Calculated properties

Crystal  Space group  Theory  Result
BaC2O6Pb  C2/c  r²SCAN shifted to the HSE06 gap+SOC  RI at 589 nm (25° from the c axis) 1.70; index of refraction at 589 nm along a principal axis tilted 48° from a 1.87; refractive index for 589 nm light polarised parallel to the b-axis 1.88
Ag2Pt5Zn  I4/mmm  r²SCAN  stiffness coefficient c11 246 GPa; stiffness coefficient c12 177 GPa; stiffness coefficient c13 169 GPa; stiffness coefficient c33 240 GPa; stiffness coefficient c44 76.1 GPa; stiffness coefficient c66 73.3 GPa
Ca2Pt2AlSn3  Cm  r²SCAN  average QTAIM atomic volume of Ca 14.0 Å^3; average QTAIM atomic volume of Pt 29.6 Å^3; average QTAIM atomic volume of Al 11.2 Å^3; average QTAIM atomic volume of Sn 25.7 Å^3
GaHfIr4Zn2  P4/mmm  r²SCAN  stiffness coefficient c11 379 GPa; stiffness coefficient c12 133 GPa; stiffness coefficient c13 193 GPa; stiffness coefficient c33 333 GPa; stiffness coefficient c44 122 GPa; stiffness coefficient c66 93.6 GPa
La4NiIr2  C2/m  r²SCAN  number of electrons in occupied 5d states per La atom 2.1; occupied La 5d band centre relative to EF -2.21 eV; number of electrons in occupied 4f states per La atom 0.2; occupied La 4f band centre relative to EF -2.22 eV; number of electrons in occupied 3d states per Ni atom 8.9; occupied Ni 3d band centre relative to EF -1.70 eV
FeGe2Y6  P-62m  r²SCAN  stiffness coefficient c11 111 GPa; stiffness coefficient c12 32.1 GPa; stiffness coefficient c13 47.6 GPa; stiffness coefficient c33 86.8 GPa; stiffness coefficient c44 50.5 GPa
As2Cs8Te  Immm  r²SCAN+rVV10  CBM effective mass 0.38 m₀
Al2Ga2Y  I4/mmm  r²SCAN  CIELAB lightness L* 81; a* 1; CIE b* 2; CIELAB chroma C* 2